Crystal	Symmetry	Case	Theory	Remark	Solution energy (against bulk Ag and bulk W) [eV]
W2C (tungsten semicarbide)	P-31m	Ag replacing W	RPBE on r2SCAN geometries	not checked against measurements	2.47